First-principles data

SCAN run on monoclinic NbTaTe5 [Pm], P = 8 GPa (remark: doubtful) finished: average DOS within approximately ±0.2 eV of the Fermi level = 0.580 states/eV per atom
DFT-PBE run on Ca2AsVO6 [I4/m] finished: average DOS within approximately ±0.2 eV of the Fermi level = 0.412 states/eV per atom, spin polarisation in the vicinity of the Fermi level = 96.13 %, largest local magnetic moment (spin contribution) = 1.758 Bohr magnetons
DFT-PBEsol run on tetragonal Cu3Ir3V2 [P-4m2], P = 20 GPa finished: average DOS within approximately ±0.2 eV of the Fermi level = 0.926 states/eV per atom
DFT (LDA) run on rhombohedral GeGa2Te4 [R3m] (remark: doubtful) finished: average DOS within approximately ±0.2 eV of the Fermi level = 0.266 states/eV per atom